First-principles data

Mo(110)-(2×1)-O (θ = 1/2, 3-fold hollow sites), Mo atom (bonded to O and 4 Cl, and to O of the surface) of intact adsorbed MoOCl4, θ = 0.89 nm⁻² by RPBE ΔSCF on r2SCAN+rVV10 geometries (remark: its lab check passed, but had no case like this; partly dissociated, with a bond stretched by over 18%; at best metastable, as a reacted form is lower; about the mean of a spin-split line; less sure for a transition metal in a compound) -> core-level Mo 3d5/2 binding energy (from the Fermi level, calibrated to one measured line) 228.79 eV, core-level Mo 3d5/2 binding-energy shift (relative to the substrate's own line) 0.90 eV
Si0.5Ge0.5(100)-p(2×2) (clean, asymmetric-dimer model), surface Ge atom (bonded to Si and 2 Ge, and to Hf of the adsorbate; 0.2 Å below the adsorbate-free surface's top heavy atom) beside intact adsorbed HfCp(NMe2)3, θ = 0.82 nm⁻² by r2SCAN+rVV10 (remark: one random arrangement of the alloy; partly dissociated, with a bond stretched by over 18%; at best metastable, as a reacted form is lower) -> bond length Ge-Si 2.44 Å, shortest bond length Ge-Ge 2.48 Å, longest bond length Ge-Ge 2.50 Å, bond length Ge-Hf (to the adsorbate) 3.01 Å